r²SCAN+rVV10 run on 2H-MoSe2 (P63/mmc) with Tc on 4.17% of the Mo sites (6.7×10²⁰ cm⁻³), bulk layered crystal, periodic array of neutral dopants, at the undoped r2SCAN+rVV10 lattice, site symmetry mm2 (remark: not checked against measurements; another form is close in energy, and other methods may prefer it) finished: mean nearest-neighbor distance of Tc = 2.507 Å, shortest nearest-neighbor distance of Tc = 2.472 Å, longest nearest-neighbor distance of Tc = 2.525 Å, displacement of Tc from the lattice site = 0.15 Å, magnetic moment per dopant = 1 μB, mean nearest-neighbor distance of the replaced atom in the undoped host = 2.530 Å